{"formula": "ordered Ge0.5Si2.5N4", "sg": "I-4", "case": "ε_biax = -0.8% in the (001) plane", "xc": "SevenNet-l3i5 (machine-learned potential)", "E_strain [meV/atom]": 1.336, "average of the two in-plane principal stresses (tension taken as positive) [GPa]": -2.706}
{"formula": "Ba2Ag2PBi", "sg": "P-6m2", "case": "-1.5% biaxial strain in the (11-20) plane", "xc": "PET-MAD-S 1.6 (machine-learned potential)", "E_strain [meV/atom]": 3.555, "average of the two in-plane principal stresses (tension taken as positive) [GPa]": -1.275}
{"formula": "Al3PAs2", "sg": "Imm2", "case": "+2% uniaxial strain along [100]", "xc": "GFN1-xTB (tight binding)", "E_strain [meV/atom]": 2.220, "applied uniaxial stress (σ > 0 for tension) [GPa]": 1.621}
{"formula": "cubic AlLaO3", "sg": "Pm-3m", "case": "-3% uniaxial strain parallel to [110]", "xc": "PBE+D3(BJ)", "E_strain [meV/atom]": 11.65, "applied uniaxial stress (σ > 0 for tension) [GPa]": -11.67}
{"formula": "WSnS4", "sg": "Pmma", "case": "+1% uniaxial strain along [010]", "xc": "PBE+D3(BJ)", "E_strain [meV/atom]": 0.114, "applied uniaxial stress (σ > 0 for tension) [GPa]": 0.841}
{"formula": "InGaPSb", "sg": "P3m1", "case": "-2.4% biaxial strain in the (0001) plane", "xc": "DFT-PBE", "E_strain [meV/atom]": 13.00, "average of the two in-plane principal stresses (tension taken as positive) [GPa]": -3.152}
{"formula": "Ti2ZrHfSe8", "sg": "Pmm2", "case": "shear strain of +5.4% between the [100] and [010] directions", "xc": "GFN1-xTB (tight binding)", "remark": "doubtful: it relaxed to a cell whose proportions differ from the given one's by over 8%", "E_strain [meV/atom]": 4.720, "stress in shear [GPa]": 1.186}
{"formula": "InSc2N3", "sg": "I4/mmm", "case": "ε_biax = -0.5% in the (001) plane", "xc": "PET-MAD-S 1.6 (machine-learned potential)", "E_strain [meV/atom]": 0.683, "average of the two in-plane principal stresses (tension taken as positive) [GPa]": -1.885}
{"formula": "ordered Ga1.5Al0.5O3", "sg": "Cm", "case": "-2.25% (010) biaxial strain, out-of-plane dimension fixed", "xc": "DFT-PBEsol", "E_strain [meV/atom]": 14.95, "average of the two in-plane principal stresses (tension taken as positive) [GPa]": -10.27}
{"formula": "V2HgP4O14", "sg": "P-1", "case": "ε_biax = -1% in the (010) plane", "xc": "DFT-PBE", "remark": "doubtful", "E_strain [meV/atom]": 1.344, "average of the two in-plane principal stresses (tension taken as positive) [GPa]": -1.250}
{"formula": "cubic ZrBaO3", "sg": "Pm-3m", "case": "ε_biax = -2.25% in the (001) plane", "xc": "DFT-PBE", "E_strain [meV/atom]": 17.36, "average of the two in-plane principal stresses (tension taken as positive) [GPa]": -8.300}
{"formula": "SiC", "sg": "R-3m", "case": "+1.6% uniaxial strain parallel to [11-20]", "xc": "GFN1-xTB (tight binding)", "E_strain [meV/atom]": 2.972, "applied uniaxial stress (σ > 0 for tension) [GPa]": 5.088}